Computed values

When the Ta_{Hf}–Sr_{Hf} complex in ferroelectric orthorhombic HfO2 (charge -2, spin 1/2, about C1 symmetry, nucleus: Hf with 7 O at 1.95 to 2.28 Å, 3.96 Å from the atom with the most spin) is calculated with HSE06 (remark: hardly checked against measurements for such a metal; the electron may be partly the host's own; the isotropic part lacks core polarization), the isotropic ¹⁷⁷Hf hyperfine coupling a is 6.53 MHz and the axial ¹⁷⁷Hf hyperfine coupling b (A∥ = a + 2b) is 0.50 MHz.